Calculated properties

formula, symmetry, case, method, remark, result
MgPd5Zn2(100) surface, I4/mmm, film thickness 4.1 Å, r2SCAN, -, average nearest-neighbor distance 2.578 Å; separation of the film's two opposite outermost atomic planes 2.431 Å; smallest interatomic separation 2.535 Å
HfZrMoZn(110) surface, P4mm, film thickness 4.8 Å, r2SCAN, -, average nearest-neighbor distance 2.697 Å; separation of the film's two opposite outermost atomic planes 2.414 Å; smallest interatomic separation 2.638 Å
MgRuO4(001) surface, P2/c, film thickness 7.6 Å, PBEsol, -, work function Φ 5.72 eV
Sn3Ge3Se5Te, P3m1, -, HSE06, -, calculated largest Eg near the Fermi energy 0.383 eV; calculated HOMO-LUMO energy gap ΔEHL 0.383 eV
Nb3TiC2Ge2, P3m1, -, SevenNet-l3i5 (machine-learned potential), -, average volume per atom 14.4 Å^3/atom
Fe5Ni3B4, Amm2, "neutral V_Fe defect (site 1 of 4), supercell size: 36 atoms", PBEsol, -, DOS near EF (about ±0.4 eV) 0.798 states/eV per atom; spin polarization around the Fermi energy -18.92 %; total magnetic moment per cell 24.41 μ_B; highest spin magnetic moment among all atomic sites 1.881 μ_B
Mg4Sn3(100) surface, Immm, film thickness 6.5 Å, r2SCAN, -, surface energy per unit area 0.60 J m-2
CrPd6Sn, P4/mmm, "neutral Cr_Sn defect, 32-site supercell, all Δμ = 0 relative to the elemental phases", BLYP, doubtful: it includes the strain energy of another functional's geometry, E_f 0.62 eV
LaAg2Sn, P63/mmc, "(10-10) surface, 12.4 Å film", r2SCAN, -, DOS near EF (about ±0.2 eV) 0.559 states/eV per atom
In3GaAl8As12, Cm, -, SCAN, doubtful: it includes the strain energy of another functional's geometry, formation energy referenced to the Imm2 phases of InAl2As3 and GaAl2As3 2.243 meV per atom
Ni4Au2Si7(001) surface, C2/m, film thickness 7.5 Å, r2SCAN, -, work function Φ 5.05 eV
ε-Fe5Al8, -, "Ni_Fe defect (12-fold site), 1 out of 10", MACE-MPA-0 (machine-learned potential), -, substitution energy -0.35 eV
ordered Cd2Sn2.5Ge0.5O8, P-1, "neutral Sn_i defect, 26-site supercell, all Δμ = 0 relative to the elemental phases", WC, doubtful: it includes the strain energy of another functional's geometry, E_f 0.13 eV
Ba2TlPCl2(11-20) surface, P-6m2, film thickness 6.6 Å, r2SCAN, -, calculated minimum direct band gap 0.307 eV
KNa2VO4, I-42m, "(100) surface, 11.5 Å film", HSE06, -, CBM depth below vacuum 1.96 eV
MnAu6Cd2, C2/m, -, SOGGA, not the ground state, total magnetic moment per atom 0.46 Bohr magnetons per atom
SrHOI, Pnma, -, PBEsol, -, calculated band gap 3.82 eV
Ba2CaS3, Immm, -, PBEsol, without LO-TO splitting, highest Γ-point phonon frequency 227 cm-1
Hf2Ta2Se7Te, Pm, "neutral Ta interstitial, 24-atom cell", HISS, -, DOS near EF (about ±0.4 eV) 0.202 states/eV per atom
ordered Mg0.25Zn0.75O(110) surface, Cmcm, film thickness 11.0 Å, HSE06, -, CBM depth below vacuum 3.17 eV
Mg2ZnCoF8, P-1, -, r2SCAN+rVV10, -, highest spin magnetic moment among all atomic sites 2.767 μ_B
MgLaIrSi2, I-4m2, "(100) surface, 6.2 Å film", MACE-MPA-0 (machine-learned potential), -, surface energy per unit area 1.29 J m-2
CoAl3, P42/mnm, "neutral V_Al defect (2-fold site), 32-atom simulation cell, Al-rich chemical potentials", HSE06, doubtful: it includes the strain energy of another functional's geometry, E_f 1.38 eV
NbRhPtCu, I-4m2, -, r2SCAN, -, ΔHf -0.55 eV per atom